Simulation summary

optB88-vdW run on strontium nitride hydride (Sr₂NH) in P3̄m1, trigonal finished: computed energy gap = 1.8 eV
HSE06 hybrid DFT run on FeRh2Pt in P4/mmm, neutral Pt vacancy, 32-atom cell, from the pure elements (remark: doubtful: it includes the strain energy of another functional's geometry) finished: ΔEf = 3.0 eV
MACE-MPA-0 (machine-learned potential) run on yttrium gallium selenide YGaSe₂ in R3m, rhombohedral finished: cell volume per atom = 26 A^3/atom
HSE06 hybrid DFT run on InSn5 in Cmmm, (010) surface, 21.6 Å film (remark: doubtful) finished: density of electronic states g(E) within roughly 0.2 eV on either side of the Fermi level = 0.485 states/eV per atom
vdW-DF-C09 run on Mn-Pd compound MnPd₄ in I4/m, tetragonal, (001)-oriented surface, 7.8-Å-thick slab (remark: not the ground state) finished: net magnetization = 1.0 μ_B/atom
DFT (PBEsol) run on lead mercury selenide PbHg₃Se₄ in I4̄2m, tetragonal finished: me* = 0.22 mₑ
DFT (PBEsol) run on hafnium cobalt boride HfCo₂B₂ in I4/mmm, tetragonal, (100)-oriented surface, 5.1-Å-thick slab finished: γ_surf = 3.6 J/m2
HISS run on tin(II) sulfide (SnS) in P2₁2₁2₁, orthorhombic finished: computed direct band gap = 2.179 eV; vs lab value: SnS (α, orthorhombic): smallest direct gap 1.3 eV
MS0 run on Pb₄S₃Se in Pmmn, orthorhombic, (001)-oriented surface, 16.8-Å-thick slab (remark: doubtful: it includes the strain energy of another functional's geometry) finished: γ_surf = 0.3 J/m2
HSE06 hybrid DFT run on Ru-Co-Cu-Al compound Ru₂CoCuAl₄ in P4mm, tetragonal, (110)-oriented surface, 10.5-Å-thick slab finished: computed energy gap = 0.0 eV
r2SCAN meta-GGA run on LN-type zinc tin trioxide, Co_Sn, substitution level 1/8 finished: a-axis length = 5.256 Å, lattice parameter c = 13.97 Å, average distance from the impurity site to the 6 nearest atoms = 2.011 Å, per-atom volume change ΔV/V0 = -1.402 %
CAM-B3LYP run on potassium hexafluorophosphate (KPF₆) in R3̄, rhombohedral, O_F, 16.7% O substitution finished: computed energy gap between occupied and unoccupied states = 7.169 eV, net spin magnetic moment per cell = 1 μ_B, maximum local spin moment = 0.751 μ_B